Q: What does TASK give for GaZn3Cd4Ca2 (space group P-4m2) (remark: doubtful)?
A: The density of states within about 0.2 eV of the Fermi level is 0.375 states/eV per atom.

Task: estimate the r2SCAN result for PtCu3Al6 (space group P3m1) (+2.4% biaxial strain in the (0001) plane).
Answer: density of states within about 0.2 eV of the Fermi level 0.256 states/eV per atom, energy relative to the unstrained cell 13.94 meV/atom and mean in-plane stress, positive in tension 5.872 GPa

Q: What does vdW-DF3-opt2 give for Ni3Ru4Ir (space group P2/m)?
A: The density of states within about 0.2 eV of the Fermi level is 1.296 states/eV per atom.

Task: estimate the HSE06 result for Ru2MoNb3 (space group P4/mmm) (biaxially strained by -2% in the (001) plane).
Answer: density of states within about 0.2 eV of the Fermi level 0.396 states/eV per atom

Task: estimate the PBEsol+SOC result for WHfSiGe (space group P21/m).
Answer: density of states within about 0.2 eV of the Fermi level 0.437 states/eV per atom

Task: estimate the PBEsol result for PdMo (space group Pmma) (ε_biax = +4.5% in the (100) plane, all other strains zero).
Answer: density of states within about 0.2 eV of the Fermi level 0.901 states/eV per atom, mean Fermi velocity 3.273 10⁵ m/s, energy relative to the unstrained cell 94.35 meV/atom and mean in-plane stress, positive in tension 20.14 GPa

Task: estimate the LDA result for CoZnSe2 (space group P-4m2) (remark: not the ground state).
Answer: density of states within about 0.2 eV of the Fermi level 0.972 states/eV per atom, mean Fermi velocity 1.878 10⁵ m/s, spin polarisation near the Fermi level -42.64 % and largest spin moment on one atom 1.966 μB

Q: What does TASK give for BaSbTe2F (space group P4/mmm)?
A: The density of states within about 0.2 eV of the Fermi level is 0.000 states/eV per atom.

Q: What does r2SCAN give for Cu3RhNi (space group Imm2) (keeping the CoNiCu3 lattice)?
A: The density of states within about 0.2 eV of the Fermi level is 0.860 states/eV per atom.

Task: estimate the optB86b-vdW result for VMnInH6 (space group P312).
Answer: density of states within about 0.2 eV of the Fermi level 0.189 states/eV per atom, spin polarisation near the Fermi level 77.31 % and largest spin moment on one atom 1.093 μB

Q: What does rSCAN give for Cu4IrTi (space group F-43m)?
A: The density of states within about 0.2 eV of the Fermi level is 0.768 states/eV per atom.

Q: What does HSE06 give for Ni5Mo3 (space group Pmm2)?
A: The density of states within about 0.2 eV of the Fermi level is 0.682 states/eV per atom.